First-principles data

[DFT-r2SCAN] InGaZnO4 (amorphous, quench rate = 3 K/ps), Ga atom (bonded to 4 O; 2.82 Å from the defect) at an O vacancy holding two H (charge 0; as two H on metals; the missing O was bonded to 2 In, 1 Ga and 1 Zn; nearest metals Ga at 1.7 Å, Zn at 2.0 Å, In at 2.2 Å, In at 2.6 Å and Zn at 3.3 Å) (remark: such values missed their lab check; a learned potential made the glass): quadrupole coupling C_Q of ⁷¹Ga = -16.8 MHz, field-gradient asymmetry η = 0.88
[DFT-r2SCAN] non-crystalline In–Ga–Zn oxide with [In]:[Ga]:[Zn] = 1:3:2, Ga atom (bonded to 4 O; 2.31 Å from the defect) at an O vacancy holding one H (charge +1; as H on metal; the missing O was bonded to 1 In and 3 Ga; nearest metals Ga at 1.6 Å, Ga at 2.3 Å, In at 2.4 Å, Ga at 2.5 Å and Ga at 3.1 Å) (remark: such values missed their lab check; a learned potential made the glass): quadrupole coupling C_Q of ⁷¹Ga = 37.1 MHz, field-gradient asymmetry η = 0.52
[HSE06 on r2SCAN geometries] amorphous In-Ga-Zn oxide (In:Ga:Zn = 2:2:1), Ga atom (bonded to 4 O; 2.96 Å from the defect) at interstitial H (charge +1; as a hydroxyl; nearest metals In at 2.3 Å, In at 2.6 Å, In at 2.7 Å, In at 2.7 Å and Ga at 3.0 Å) (remark: such values missed their lab check; a learned potential made the glass; includes a lasting rearrangement of the glass): quadrupole coupling C_Q of ⁷¹Ga = 20.2 MHz
[LAK on r2SCAN geometries] non-crystalline In–Ga–Zn oxide with [In]:[Ga]:[Zn] = 2:3:1, Ga atom (bonded to 5 O; 2.66 Å from the defect) at interstitial H (charge +1; as a hydroxyl; nearest metals Ga at 2.4 Å, Ga at 2.7 Å, In at 2.7 Å, Zn at 2.8 Å and Ga at 2.9 Å) (remark: such values missed their lab check; a learned potential made the glass): quadrupole coupling C_Q of ⁷¹Ga = -22.8 MHz
[HSE06 on r2SCAN geometries] non-crystalline In–Ga–Zn oxide with [In]:[Ga]:[Zn] = 1:1:4, Ga atom (bonded to 4 O; 3.95 Å from the defect) at interstitial H (charge -1; as a hydroxyl; nearest metals Ga at 2.5 Å, Zn at 2.6 Å, Zn at 2.6 Å, In at 2.6 Å and Zn at 2.7 Å) (remark: such values missed their lab check; a learned potential made the glass; it may ionize in a larger cell; metals trap two of the electrons, and in HSE06 such forms are almost never as stable as charge +1): quadrupole coupling C_Q of ⁷¹Ga = -10.3 MHz
[LAK on r2SCAN geometries] non-crystalline In–Ga–Zn oxide with [In]:[Ga]:[Zn] = 3:2:1, Ga atom (bonded to 4 O; 2.76 Å from the defect) at an O vacancy (charge +2; the missing O was bonded to 3 In and 1 Ga; nearest metals In at 2.1 Å, In at 2.5 Å, In at 2.5 Å, Ga at 2.8 Å and Ga at 3.7 Å) (remark: such values missed their lab check; a learned potential made the glass): quadrupole coupling C_Q of ⁷¹Ga = -26.2 MHz
[DFT-r2SCAN] non-crystalline In–Ga–Zn oxide with [In]:[Ga]:[Zn] = 1:1:2, Ga atom (bonded to 4 O at 1.79 to 1.89 Å), defect-free, melt-quenched sample 2 (remark: such values missed their lab check; a learned potential made the glass; the sign means little, as η is near 1): quadrupole coupling C_Q of ⁷¹Ga = -16.7 MHz, field-gradient asymmetry η = 0.98
[HSE06 on r2SCAN geometries] amorphous Ga2O3, Ga atom (bonded to 4 O; 3.28 Å from the defect) at an O vacancy holding one H (charge +1; as H on metal; the missing O was bonded to 3 Ga; nearest metals Ga at 1.8 Å, Ga at 1.8 Å, Ga at 2.6 Å, Ga at 3.1 Å and Ga at 3.4 Å) (remark: such values missed their lab check; a learned potential made the glass): quadrupole coupling C_Q of ⁷¹Ga = 23.2 MHz
[DFT-r2SCAN] non-crystalline In–Ga–Zn oxide with [In]:[Ga]:[Zn] = 4:2:3, Ga atom (bonded to 5 O; 3.35 Å from the defect) at an O vacancy holding two H (charge +2; as one H on metal and a hydroxyl; the missing O was bonded to 2 In and 2 Ga; nearest metals Ga at 1.8 Å, Ga at 2.2 Å, In at 2.4 Å, In at 2.5 Å and Zn at 3.5 Å) (remark: such values missed their lab check; a learned potential made the glass): quadrupole coupling C_Q of ⁷¹Ga = -17.3 MHz, field-gradient asymmetry η = 0.70
[DFT-r2SCAN] non-crystalline In–Ga–Zn oxide with [In]:[Ga]:[Zn] = 2:1:1, Ga atom (neighbours O at 1.77, 1.86, 1.87 and 1.88 Å; nearest metal In at 2.76 Å; 2.41 Å from the defect) at an O vacancy (charge +2; the missing O was bonded to 2 In and 1 Ga; nearest metals In at 2.3 Å, Ga at 2.4 Å, In at 2.4 Å, In at 2.7 Å and Ga at 3.5 Å) (remark: such values missed their lab check; a learned potential made the glass; includes a lasting rearrangement of the glass): quadrupole coupling C_Q of ⁷¹Ga = -17.5 MHz, field-gradient asymmetry η = 0.35
[HSE06 on r2SCAN geometries] amorphous In-Ga-Zn oxide (In:Ga:Zn = 1:4:1), Ga atom (bonded to 5 O; 2.38 Å from the defect) at interstitial H (charge -1; as a hydroxyl; nearest metals Ga at 2.4 Å, Ga at 2.4 Å, Ga at 2.4 Å, Ga at 2.5 Å and Ga at 2.8 Å) (remark: such values missed their lab check; a learned potential made the glass; it may ionize in a larger cell; metals trap two of the electrons, and in HSE06 such forms are almost never as stable as charge +1): quadrupole coupling C_Q of ⁷¹Ga = 21.3 MHz
[HSE06 on r2SCAN geometries] amorphous In-Ga oxide (In:Ga = 1:5), Ga atom (bonded to 5 O; 3.46 Å from the defect) at interstitial H (charge +1; as a hydroxyl; nearest metals Ga at 2.3 Å, Ga at 2.6 Å, Ga at 2.6 Å, Ga at 2.7 Å and Ga at 2.9 Å) (remark: such values missed their lab check; a learned potential made the glass): quadrupole coupling C_Q of ⁷¹Ga = 22.4 MHz
[LAK on r2SCAN geometries] non-crystalline In–Ga–Zn oxide with [In]:[Ga]:[Zn] = 3:1:2, Ga atom (bonded to 4 O; to 5 O without the defect; 2.28 Å from the defect) at an O vacancy holding one H (charge +1; as H on metal; the missing O was bonded to 2 In, 1 Ga and 1 Zn; nearest metals In at 2.0 Å, In at 2.2 Å, Ga at 2.3 Å, Zn at 2.9 Å and Ga at 3.3 Å) (remark: such values missed their lab check; a learned potential made the glass): quadrupole coupling C_Q of ⁷¹Ga = 12.8 MHz
[HSE06 on r2SCAN geometries] non-crystalline In–Ga–Zn oxide with [In]:[Ga]:[Zn] = 1:2:1, Ga atom (neighbours O at 1.75, 1.83, 1.84 and 2.17 Å; nearest metal Ga at 2.77 Å; 2.64 Å from the defect) at an O vacancy (charge +2; the missing O was bonded to 3 Ga; nearest metals Ga at 2.5 Å, Ga at 2.6 Å, Ga at 2.8 Å, Zn at 3.5 Å and Ga at 3.6 Å) (remark: such values missed their lab check; a learned potential made the glass; includes a lasting rearrangement of the glass): quadrupole coupling C_Q of ⁷¹Ga = 47.1 MHz, field-gradient asymmetry η = 0.40
[DFT-r2SCAN] a-GaZnO (Ga:Zn = 5:1), Ga atom (bonded to 4 O; to 5 O without the defect; 2.39 Å from the defect) at an O vacancy holding one H (charge +1; as H on metal; the missing O was bonded to 3 Ga; nearest metals Ga at 1.8 Å, Ga at 2.2 Å, Ga at 2.4 Å, Ga at 3.3 Å and Ga at 3.5 Å) (remark: such values missed their lab check; a learned potential made the glass): quadrupole coupling C_Q of ⁷¹Ga = 38.2 MHz, field-gradient asymmetry η = 0.30
[HSE06 on r2SCAN geometries] amorphous Ga-Zn oxide (Ga:Zn = 1:1), Ga atom (bonded to 4 O; 3.62 Å from the defect) at interstitial H (charge -1; as a hydroxyl; nearest metals Zn at 2.5 Å, Ga at 2.6 Å, Zn at 2.6 Å, Zn at 2.6 Å and Zn at 2.6 Å) (remark: such values missed their lab check; a learned potential made the glass; it may ionize in a larger cell; metals trap two of the electrons, and in HSE06 such forms are almost never as stable as charge +1; includes a lasting rearrangement of the glass): quadrupole coupling C_Q of ⁷¹Ga = -5.1 MHz